Calculated properties

rVV10 predicts that InScSb2S6 (space group R3m, rhombohedral) (+3% (0001) biaxial strain) has a wavenumber of the lowest-lying optical phonon at the Brillouin zone centre (negative if imaginary) of -45.66 cm^-1. r2SCAN gives Cu2GeSTe2 (space group Imm2, orthorhombic) a wavenumber of the lowest-lying optical phonon at the Brillouin zone centre (negative if imaginary) of 53.90 cm^-1. HSE06 predicts that MnFeNiGa (space group F-43m) (remark: doubtful) has a wavenumber of the lowest-lying optical phonon at the Brillouin zone centre (negative if imaginary) of -206.0 cm^-1. PBEsol predicts that GeSi2 (space group P-3m1, trigonal) (+1.5% (0001) biaxial strain) has a wavenumber of the lowest-lying optical phonon at the Brillouin zone centre (negative if imaginary) of 71.14 cm^-1, an isotropic average of the lattice thermal conductivity tensor at 300 K of 61.59 W/mK, a lattice contribution to the thermal conductivity normal to the c axis at 300 K of 67.93 W/mK, a lattice contribution to the c-axis thermal conductivity at 300 K of 48.91 W/mK and an orientation-averaged phonon thermal conductivity at 300 K for isotopically pure material of 69.66 W/mK. r2SCAN gives LiHSe (space group Ama2, orthorhombic) a wavenumber of the lowest-lying optical phonon at the Brillouin zone centre (negative if imaginary) of 80.55 cm^-1, a ⟨ε_∞⟩ of 3.259 and a direction-averaged n(0) of 1.805. r2SCAN gives BiIn4Sb2Se (space group I-42m, tetragonal) (-1% (100) biaxial strain) a wavenumber of the lowest-lying optical phonon at the Brillouin zone centre (negative if imaginary) of 32.43 cm^-1. PET-OMat-S (machine-learned potential) predicts that BiIn6Ca3Sb2 (space group C2/m, monoclinic) has a wavenumber of the lowest-lying optical phonon at the Brillouin zone centre (negative if imaginary) of -27.40 cm^-1. PET-OMAD-S (machine-learned potential) predicts that CoCN2 (space group P6_3/mmc, hexagonal) (-3% (0001) biaxial strain) has a wavenumber of the lowest-lying optical phonon at the Brillouin zone centre (negative if imaginary) of 100.2 cm^-1. PBEsol predicts that Rb2TlGaSe6 (space group Cm) (on the lattice of K2TlGaSe6) has a wavenumber of the lowest-lying optical phonon at the Brillouin zone centre (negative if imaginary) of 20.80 cm^-1. r2SCAN gives Ti4C5 (space group I4/m) a wavenumber of the lowest-lying optical phonon at the Brillouin zone centre (negative if imaginary) of 258.0 cm^-1. PBEsol predicts that SnGaMg2 (space group I4/mmm, tetragonal) has a wavenumber of the lowest-lying optical phonon at the Brillouin zone centre (negative if imaginary) of 87.50 cm^-1, a phonon-limited basal-plane resistivity at 300 K of 9.191 micro-ohm cm, a c-axis electron-phonon resistivity at 300 K of 13.06 micro-ohm cm, a λ of 0.782 and a mean free path l_e of conduction electrons at 300 K of 7.783 nm. PBEsol predicts that Al3PtIr2Ti3 (space group P-62m, hexagonal) has a wavenumber of the lowest-lying optical phonon at the Brillouin zone centre (negative if imaginary) of 91.24 cm^-1.